DFT results

| Crystal | Space group | System | lab value | Theory | Calculated band-gap energy [eV] |
|---|---|---|---|---|---|
| LiInSe2 | R-3m | (10-10) surface, 5.6 Å film | bulk LiInSe2 (Pna21): band gap 2.85 eV | GGA-PBEsol | 0.54 |
| Cs2Cd2SnTe4 | C2/m | - | - | GGA-PBEsol | 0.90 |